DFT results

Compound; Space group; System; Method; Remark; PAW-sphere p spin population of the atom [electrons]
monoclinic zirconium oxide; -; defect pair of hydrogen in an interstitial position and fluorine in an interstitial position, charge +1, spin 1/2, about C1 symmetry, nucleus: O with 1 F at 2.14 Å, 3 Zr at 2.19 to 2.23 Å and 1 O at 2.25 Å, with the most spin; hybrid DFT (HSE06); -; 0.620
monoclinic hafnium dioxide; -; manganese-for-hafnium substitution, charge +2, spin 5/2, about C1 symmetry, nucleus: O with 1 Mn at 2.01 Å and 3 Hf at 2.21 to 2.58 Å, 2.01 Å from the atom with the most spin; hybrid DFT (HSE06); -; 0.068
β-silicon nitride; -; silicon interstitial, charge -1, spin 1/2, about Cs symmetry, nucleus: N with 3 Si at 1.73 to 1.75 Å, 2.96 Å from the atom with the most spin, mean of 2 alike; hybrid DFT (HSE06); -; 0.012
wurtzite zinc(II) oxide; P6₃mc; manganese-for-zinc substitution, charge +1, spin 2, about Cs symmetry, nucleus: O with 1 Mn at 1.94 Å and 3 Zn at 2.00 to 2.02 Å, 1.94 Å from the atom with the most spin; hybrid DFT (HSE06); -; 0.044
α-Al2O3; R-3c; N on O's site next to N on O's site, charge -1, spin 1/2, about C1 symmetry, nucleus: O with 4 Al at 1.86 to 1.99 Å, 2.74 Å from the atom with the most spin; hybrid DFT (HSE06); -; 0.018
sinoite (disilicon dinitride oxide); -; aluminum-for-silicon substitution, charge 0, spin 1/2, about C1 symmetry, nucleus: O with 2 Si at 1.61 to 1.64 Å, 2.72 Å from the atom with the most spin; hybrid DFT (HSE06); -; 0.024
antiferrodistortive strontium titanium oxide; -; copper-for-titanium substitution, charge -1, spin 1, about C1 symmetry, nucleus: O with 1 Ti at 1.93 Å, 1 Cu at 1.97 Å and 4 Sr at 2.68 to 2.75 Å, 1.97 Å from the atom with the most spin, mean of 3 alike; hybrid DFT (HSE06); some of the distortion may be the host's own; 0.129
w-aluminum nitride; -; arsenic-for-nitrogen substitution, charge +2, spin 1, about Cs symmetry, nucleus: N with 4 Al at 1.84 to 1.90 Å, 3.28 Å from the atom with the most spin, mean of 2 alike; hybrid DFT (HSE06); -; 0.037
low quartz (silicon dioxide); -; selenium-for-oxygen substitution, charge +1, spin 1/2, about C1 symmetry, nucleus: O with 2 Si at 1.62 Å, 2.88 Å from the atom with the most spin; hybrid DFT (HSE06); -; 0.018
monoclinic gallia; -; defect pair of an oxygen vacancy and a nitrogen-for-oxygen substitution, charge 0, spin 1/2, on the O site with 3 Ga at a mean 1.91 Å and the O site with 4 Ga at a mean 2.01 Å, about Cs symmetry, nucleus: O with 3 Ga at 1.84 to 1.95 Å, 1.85 Å from the atom with the most spin, mean of 2 alike; hybrid DFT (HSE06); this charge is never the stable one; 0.048
c-silicon; -; defect pair of substitutional nitrogen and substitutional germanium, charge 0, spin 1/2, about C3v symmetry, nucleus: N with 3 Si at 1.84 Å, part of the defect, 3.09 Å from the atom with the most spin; hybrid DFT (HSE06); sensitive to the k-mesh; 0.032
rutile stannic oxide; P4₂/mnm; nitrogen-for-oxygen substitution, charge +3, spin 1, about C1 symmetry, nucleus: O with 3 Sn at 2.06 to 2.15 Å, 2.7 Å from the atom with the most spin; hybrid DFT (HSE06); this charge is never the stable one; 0.044
InGaZnO4; P2/m; Mg on Zn's site next to interstitial F, Ga and Zn ordered in rows, charge 0, spin 1/2, about C1 symmetry, nucleus: O with 1 Ga at 1.88 Å and 2 Zn at 1.97 to 2.02 Å, 2.27 Å from the atom with the most spin; hybrid DFT (HSE06); a lower, rearranged state exists; 0.277
rutile titania; -; oxygen vacancy, charge +1, spin 1/2, about Cs symmetry, nucleus: O with 3 Ti at 1.75 to 2.03 Å, 2.03 Å from the atom with the most spin; hybrid DFT (HSE06); "the defect's images may have set the spin's place; its structure isn't quite that of the measured centre"; -0.009
hexagonal gallium(III) nitride; -; defect pair of a gallium vacancy and an oxygen-for-nitrogen substitution, charge -1, spin 1/2, about C1 symmetry, nucleus: N with 3 Ga at 1.92 to 1.93 Å, with the most spin; hybrid DFT (HSE06); -; 0.540
HfZrO4; Pc; Ti on Hf's site, polar orthorhombic phase, Hf and Zr in alternate (001) planes, charge +2, spin 1, about C1 symmetry, nucleus: O with 1 Ti at 2.08 Å, 1 Hf at 2.14 Å, 1 O at 2.24 Å and 1 Zr at 2.34 Å, 2.59 Å from the atom with the most spin; hybrid DFT (HSE06); a lower, rearranged state exists; 0.462
alpha-quartz germanium oxide; -; nitrogen-for-oxygen substitution, charge +1, spin 1, about C1 symmetry, nucleus: O with 2 Ge at 1.72 to 1.76 Å, 2.85 Å from the atom with the most spin; hybrid DFT (HSE06); a lower, rearranged state exists; 0.015
hexagonal La2O3; P-3m1; interstitial O, charge -1, spin 1/2, about C2h symmetry, nucleus: O with 4 La at 2.35 to 2.41 Å and 1 O at 2.47 Å, 2.47 Å from the atom with the most spin, mean of 2 alike; hybrid DFT (HSE06); this charge is never the stable one; 0.097
bixbyite indium sesquioxide; -; defect pair of fluorine in an interstitial position and fluorine in an interstitial position, charge -1, spin 1/2, about C1 symmetry, nucleus: O with 3 In at 2.13 to 2.26 Å and 1 F at 2.31 Å, with the most spin; hybrid DFT (HSE06); -; 0.709
HfSiO4; I41/amd; Si on Hf's site, charge +1, spin 1/2, about C1 symmetry, nucleus: O with 1 Si at 1.63 Å and 2 Hf at 2.13 to 2.24 Å, 2.65 Å from the atom with the most spin; hybrid DFT (HSE06); a lower, rearranged state exists; 0.033